First-principles data

Formula; Space group; Case; Functional; Remark; Solution energy (without zero-point energy) [eV]; Solution energy (with zero-point energy from r2SCAN) [eV]
AlMo3; Pm-3n; V_Al–B complex, B coordinated by 12 Mo, vacancy formation energy included, B from B2H6 releasing H2, removed Al referenced to elemental Al; r2SCAN+rVV10 on rescaled r2SCAN geometries; not checked against measurements; 1.86; 1.46